{"formula": "ScGe", "sg": "Cmcm", "xc": "a learned potential, at 300 K with vibrations, on a structure that the potential relaxed and DFT didn't", "finite-temperature volume V at room temperature (MLIP, vibrations included) [Å3/atom]": 19.01}
{"formula": "Nb2C", "sg": "P-3m1", "xc": "a learned potential, at 300 K with vibrations, on a structure that the potential relaxed and DFT didn't", "finite-temperature volume V at room temperature (MLIP, vibrations included) [Å3/atom]": 13.97}